We ran DFT-HSE06 on scheelite ThGeO4 and found that its computed minimum direct energy gap is 6.117 eV.